DFT results

half-Heusler HfCoSb, antimony vacancy (V_Sb), in the growth that favours it most / r2SCAN with HSE06 band edges / defect formation energy of the +1 charge state for EF at the valence band edge: 4.05 eV / defect formation energy of the 0 charge state for EF at the valence band edge: 4.78 eV / defect formation energy of the -1 charge state for EF at the valence band edge: 5.59 eV / defect formation energy of the -2 charge state for EF at the valence band edge: 6.56 eV
zinc monoxide (ZnO), silver–nitrogen complex (Ag_Zn–N_O) / DFT (r2SCAN) / association energy (Ag_Zn[0] + N_O[0] ⇌ (Ag_Zn–N_O)[0], > 0 is attractive): 0.80 eV / association energy (Ag_Zn[−1] + N_O[0] ⇌ (Ag_Zn–N_O)[−1], > 0 is attractive): 0.63 eV